Simulation summary

## Si2Cl6 on bare low-quartz SiO2(0001) with siloxane bridges, 0.70 intact molecules per nm²
r2SCAN+rVV10 results
remark: not checked against measurements
adsorption energy (negative if bound): -0.42 eV

## SiMe3(OMe) adsorbed on hydroxylated α-Al2O3(0001), with 15.3 bridging OH per nm², 0.73 intact molecules per nm²
ωB97M-V//r2SCAN+rVV10 results
remark: not checked against measurements
adsorption energy (negative if bound): -0.78 eV

## HCl on 1 ML OH-capped Si(111) (one OH atop each top Si), 0.87 intact molecules per nm²
HSE06-D3//r2SCAN+rVV10 results
remark: not checked against measurements; partly dissociated, with a bond stretched by over 18%; an idealized termination
adsorption energy (negative if bound): -0.54 eV